rev-vdW-DF2 run on CH4 adsorbed on Al-terminated D023-ZrAl3(110) (remark: this method missed its lab check on binding energies) finished: adsorption free energy in the harmonic approximation at 200 °C and 10 Pa = 0.66 eV, adsorption free energy in the harmonic approximation at 300 °C and 10 Pa = 0.81 eV, adsorption free energy in the harmonic approximation at 400 °C and 10 Pa = 0.95 eV
B3LYP-D4/C-PCM run on first intermediate in the aqueous cleavage of the Si-Si bond of Si(NH2)3-SiH3 (a cluster model of silicon-rich nitride) by HF2⁻, 3 further explicit waters, etchant at 1 mol/L, associative path; at this point: adduct finished: silicon–silicon separation along the bond to the leaving group = 2.357 Å, Si-F bond length (entering group) = 1.740 Å, ∠(new bond, bond to LG) = 89 °
PBEsol on HSE06 geometries run on β-N4Si3 (space group #176), magnesium-on-silicon substitution paired with a phosphorus-on-silicon substitution, charge +1, spin 1, about C1 symmetry, nucleus: Si with 4 N at 1.71 to 1.74 Å, 1.74 Å from the atom with the most spin finished: Voronoi spin population of the atom = 0.006 electrons
rev-vdW-DF2 run on cyclo-C(CHCH)CHCHCHCH adsorbed on Rh(100) (remark: this method missed its lab check) finished: reaction energy of formation from gaseous CH4 and gaseous H2 = 4.98 eV
r²SCAN run on Sn on Ga's site with added H near the interface of amorphous Al2O3 on β-Ga2O3(-201), distance into β-Ga2O3 from interface 1: 0.5 Å (remark: one site in one model; shallow levels aren't counted; includes a wider rearrangement of the stack) finished: stable charge with the Fermi level at the VBM of β-Ga2O3 = 2 e, stable charge state at E_F = CBM of β-Ga2O3 = 0.00 e
HSE06-D3(BJ)//r2SCAN+rVV10 run on (101)-oriented α-cristobalite SiO2 with 4.9 single surface silanol groups per square nanometer, etch step (*O)3Si(CH3) + CF3(g) → (*O)3Si(CH2•) + CHF3(g) (CF3• taking H), in-plane cell area of 1.63 nm² (remark: not checked against measurements) finished: energy change on adsorption of the intact reactant (negative if bound) = -0.20 eV, overall reaction energy (isolated reactants to isolated products) = -0.09 eV, ΔE (separated reactants → adsorbed products) = -0.34 eV, desorption energy E_des of the volatile product = 0.25 eV
PBEsol ΔSCF on r2SCAN+rVV10 geometries run on (2×1)-reconstructed Si(100) surface with one Si–OH and one Si–H per dimer, all Si–OH on the same side of the row, surface Si atom (bonded to H and 2 Si, and to O of the adsorbate; 1.4 Å below the adsorbate-free surface's top heavy atom) beside reacted SOCl2 (split into Cl2S (with no bond to the surface) and O (on Si)), at a coverage of 0.85/nm² (remark: its lab check passed, but had no case like this; the surface is metastable, as it has a lower form; other products may be lower) finished: Si 2p3/2 BE (vs. E_vac of the adsorbate-free surface, one-point calibration to experiment) = 104.73 eV, binding energy offset of the silicon 2p3/2 photoemission peak from the substrate's own peak = 1.02 eV
HSE06 on r2SCAN geometries run on In2O3 with an amorphous structure, In atom (bonded to 5 O; 3.22 Å from the defect) at interstitial H (charge -1; as H on metal; nearest metals In at 1.7 Å, In at 3.1 Å, In at 3.1 Å, In at 3.2 Å and In at 3.5 Å) (remark: such values missed their lab check, which had only other elements; a learned potential made the glass; usually not the lowest form at this charge; includes a lasting rearrangement of the glass) finished: ¹¹⁵In quadrupolar coupling constant C_Q = 382 MHz
RPBE at r2SCAN's lattice run on HfO2 (space group Pca21), Ta on Hf's site next to interstitial H, charge 0, C1 symmetry finished: d(H–Ta) at the defect = 1.782 Å
harmonic transition-state theory on RPBE//rev-vdW-DF2 run on elementary step SiH3Cl* → SiH2Cl* + H* on NbSi2(10-12) (Si termination) with N(CH3)2 pre-adsorbed at 3.9 per nm², A = 1.53 nm² (remark: the layer rearranges into a higher form than its reference, and a lower one may exist) finished: log10 k_b (s⁻¹ per site, unit coverages) at 300 °C = 6.6
DD-r2SCAN run on 4H-CSi, scandium-on-silicon substitution paired with a scandium-on-silicon substitution, Si_k–Si_k site pair, M(q = -1) = 1 μ_B, M(q = -2) = 0 μ_B (remark: the pair isn't bound at some charges; such barriers missed their lab check, and real ones can be far lower) finished: Marcus activation energy for hole capture by the defect in charge state -2 = 0.36 eV
ωB97M-V/SMD//B3LYP-D4 run on the first intermediate in the aqueous cleavage of the Si-N bond of SiF2-NH in the ring SiF2NH(SiH2NH) (a cluster model of silicon nitride) by HF2⁻, 3 further explicit waters, etchant at 1 mol/L, associative path; at this point: adduct finished: Wiberg index of the scissile Si–N bond to the leaving group = 0.57, IAO partial charge of the central Si = 1.92 e, IAO charge on the leaving N = -1.17 e
transition-state theory on RPBE//r2SCAN+rVV10 run on Ge(111):H, reaction GeCl2(g) + H* → GeHCl2* (insertion in a surface bond) at a surface Ge atom, surface supercell of 1.25 nm² (remark: not checked against measurements) finished: decadic logarithm of the rate per available site in 1/s, from the gas phase over the barrier, at 1 Torr and 300 °C = -9.7, decadic logarithm of the rate per available site in 1/s, from the gas phase over the barrier, at 1 Torr and 400 °C = -8.1, decadic logarithm of the rate per available site in 1/s, from the gas phase over the barrier, at 1 Torr and 500 °C = -6.8
HSE run on N occupying the oxygen site in underdense a-InGaZnO4 (ρ = 4.75 g cm⁻³), threefold O site in the pristine host with Ga at 1.84 Å and In at 2.04 and 2.11 Å, E_F = E_C, ½N2 and ½O2 as references (remark: a learned potential made the glass; not checked against measurements, and a related check on crystals missed; one site in one model) finished: formation energy at charge +1 = 5.23 eV
ωB97X-D3(BJ) run on gas-phase ligand-exchange intermediate (reactants ReF6 + AlCl3, products ReClF5 + AlCl2F), doublet, old and new bonds simultaneously present finished: ΔS with respect to the free reactants at 298 K and 1 bar = -165.6 J/(mol K), overall charge on the first reactant's atoms by Hirshfeld (stockholder) partitioning = -0.03 e, net unpaired spin population on the atoms from the first reactant = 0.99
PBEsol with a finer k-mesh on r2SCAN+rVV10 geometries run on zero-bias junction of FE Hf0.5Zr0.5O2(001) (Pca2_1) with O-terminated IrO2(100) on both sides, 8 cation planes thick, ordered alloy, rutile IrO2 strained to fit the film, abrupt single-domain model, polarization counted from cubic fluorite, with 1/2 O removed and 1/2 F added for each outermost cation at its top interface, polarized toward the top interface (remark: the same calculation in HSE06 missed its lab check; an electrode reconstructed; the film became distorted at an interface) finished: electron SBH at the interface on the tail side of the polarization vector = 3.15 eV, electron Schottky barrier height with polarization pointing toward the interface = 1.55 eV, p-type SBH (polarization away from the interface) = 0.88 eV, hole Schottky barrier height with polarization pointing toward the interface = 2.48 eV
binary-encounter-Bethe (BEB) theory on G0W0 levels//ωB97X-D3(BJ) run on gaseous RuCl(CO)4, name: tetracarbonylchlororuthenium (remark: not checked against measurements) finished: ⟨σ_ion v⟩ for Maxwellian electrons at kT_e = 2 eV = 6.2e-16 m³/s, ⟨σ_ion v⟩ for Maxwellian electrons at kT_e = 3 eV = 4.4e-15 m³/s, ⟨σ_ion v⟩ for Maxwellian electrons at kT_e = 5 eV = 2.7e-14 m³/s, ⟨σ_ion v⟩ for Maxwellian electrons at kT_e = 10 eV = 1.4e-13 m³/s
r2SCAN+rVV10 run on O dangling bond (backed by one Si) with added H near the interface of amorphous SiO2 on monolayer MoS2, depth in a-SiO2 = 2.4 Å, relative to interface 2 (remark: one site in one model; a lower structure may be missing; the same calculation in HSE06 missed its lab check) finished: passivation energy relative to molecular H2, E_F at mid-gap of single-layer MoS2, negative when exothermic = -2.47 eV
ωB97X-D3(BJ) run on gaseous Re(HCOO)F5 finished: permanent dipole moment = 4.72 D
r²SCAN run on Ga2O3 with an amorphous structure, Ga atom (bonded to 5 O; 3.78 Å from the defect) at interstitial H (charge -1; as a hydroxyl; nearest metals Ga at 2.4 Å, Ga at 2.5 Å, Ga at 2.7 Å, Ga at 2.7 Å and Ga at 2.8 Å) (remark: not checked against measurements; a learned potential made the glass; metals trap two of the electrons; without the cell's charged background, about 0.2 eV higher per unit of positive charge; with the core hole its sign may differ) finished: initial-state gallium 1s core-electron binding energy minus its mean value in the film without defects = 0.04 eV, Ga 1s binding energy shift without final-state effects, relative to the same atom in the absence of the defect = -0.04 eV
r2SCAN with half a core hole run on amorphous In-Ga-Zn oxide (In:Ga:Zn = 3:1:1), O atom (neighbours Ga at 1.83 Å (which has 4 O), Zn at 1.95 Å (4 O), In at 2.08 Å (5 O)), defect-free, quenched sample 8, 1 eV broadening, energy scale calibrated to ZnO's measured peak (remark: not checked against measurements; a learned potential made the glass) finished: O K-edge XAS peak cross-section (1st of 2 peaks) = 1.18 Mb, O K-edge XAS intensity at the top of peak 2 of 2 (as a cross section) = 0.68 Mb
rev-vdW-DF2 run on CO-precovered Mo(110) (10.7 CO per nm²) with adsorbed C2H5, A = 1.12 nm² (remark: this method missed its lab check on clean surfaces) finished: reaction energy of formation from gaseous CH4 and gaseous H2 = 1.42 eV, change in adsorption energy relative to the clean surface (positive = weaker binding) = 1.02 eV
rev-vdW-DF2//r2SCAN+rVV10 run on palladium (100) surface, bare before adsorption, with 0.8 × 10¹⁴ Cl atoms/cm² adsorbed, reaction HCl(g) → Cl(surface) + 1/2 H2(g), cell area 1.21 nm² (remark: r2SCAN+rVV10 missed its lab check; its electronic state is in doubt; r2SCAN+rVV10's magnetism here may be an artefact) finished: coverage-averaged reaction energy, 0 → this coverage = -1.23 eV
r2SCAN+rVV10 run on a rearranged form of bare monoclinic ZrO2(001), after adsorbing 0.9 HF per nm², 1.07 nm² cell finished: Q_Bader (mean) of added F bound to 2 Zr = -0.81 e, mean F-Zr bond length for added fluorine bonded to 2 Zr = 2.271 Å
HSE run on θ-Al2O3 (space group C2/m), vacancy of O next to a vacancy of O, charge +1, spin 1/2, on the O site with 3 Al at a mean 1.83 Å and the O site with 3 Al at a mean 1.79 Å, about C1 symmetry, nucleus: Al with 3 O at 1.77 to 1.82 Å, 2.62 Å from the atom with the most spin (remark: this charge is never the stable one) finished: quadrupole coupling constant C_Q(²⁷Al) = 9.87 MHz, quadrupolar asymmetry parameter η_Q = 0.13, Voronoi spin population of the atom = 0.082 electrons, local s-channel spin population (PAW-sphere projection) = 0.014 electrons, p contribution to the site's PAW-sphere spin magnetisation = 0.016 electrons, N_d↑ − N_d↓ in the atom's PAW sphere = 0.001 electrons
r2SCAN + Kubo-Greenwood on PBEsol geometries run on TiN (titanium nitride) (space group #225), B randomly substituted for N, 2.9 defects per 100 lattice sites, i.e. 6% of the N sublattice, static lattice, directionally averaged finished: electrical resistivity in the T → 0 limit = 5.0 μΩ cm, ratio of residual resistivity ρ_0 to defect content = 1.7 μΩ cm per % of sites
HSE run on interstitial C defect in the near-interface region of an Al2O3/4H-SiC(0001) stack, 1.0 Å into the amorphous Al2O3 from interface 1, the Si face, (0001), of 4H-SiC against Al2O3, bonded to 1 O + 1 Si at charge +2, bonded to 1 Al + 1 H + 1 O + 1 Si at charge -2 (remark: one site in one model; includes a wider rearrangement of the stack; this method missed its lab check) finished: defect level (+1/0) above E_V of a-Al2O3 = 3.29 eV, E_C − E_t (+1/0, a-Al2O3) = 2.15 eV
r²SCAN run on Ta (space group #229), Rh dissolved (remark: this method missed its lab check) finished: activation energy for interstitial diffusion at equilibrium, referenced to the most stable site = 4.10 eV
ωB97M-V/C-PCM//B3LYP-D4 run on Si–Cl bond scission by HF2⁻(aq) in the Si(SiH3)3–Cl cluster representing a halogen-etched Si surface, 1 additional explicit water molecule(s), etchant 1 mol/L, associative pathway (remark: this method missed its lab check; with so few waters the barrier may be far off) finished: ΔG‡ at 25 °C (maximum rise in G from the reactants or any prior minimum) = 17.1 kJ mol⁻¹, log10 of the reaction rate per bond in 1/s from the Eyring equation at 25 °C with 1 M etchant = 9.8
r2SCAN+rVV10 on rev-vdW-DF2 geometries run on unmodified RuO2 (110) surface, ordered monolayer of the amine C6H7N (R-NH2 → RNH2*, R = phenyl), molecular coverage 2.55 nm⁻², 1 per periodic cell (remark: not checked against measurements; r2SCAN+rVV10's magnetism here may be an artefact; without spin, though the layer may be magnetic) finished: grafting energy per molecule from the vapour onto the ungrafted surface (favourable when negative) = -2.43 eV
r²SCAN run on interstitial hydrogen near the interface of an Al2O3 layer on In-terminated InAs(001), 0.9 Å into the amorphous Al2O3 from interface 2, the lower cation-terminated (001) face of InAs against Al2O3, bonded to 1 O at charge +1, bonded to 1 Al at charge -1, Fermi level at the VBM of InAs, against H2 molecules (remark: one site in one model; includes a wider rearrangement of the stack; not converged with the cell's size; not checked against measurements) finished: formation energy of the defect with charge q = +1 = -1.04 eV
harmonic transition-state theory on r2SCAN+rVV10//rev-vdW-DF2 run on SiH3CH3* → CH3* + SiH3* on Si-terminated TaSi2(10-12) with 11.8 preadsorbed Si atoms/nm², A = 1.53 nm² (remark: the same calculation in rev-vdW-DF2 missed its lab check on clean surfaces' barriers) finished: log10 k_fwd (s⁻¹) at 200 °C = -4.7, log10 k_fwd (s⁻¹) at 300 °C = -1.9, log10 k_fwd (s⁻¹) at 400 °C = 0.1, log10 k_b (s⁻¹ per site, unit coverages) at 300 °C = -13.7, log10 γ at 300 °C, γ = reaction probability per gas-surface collision = -13.7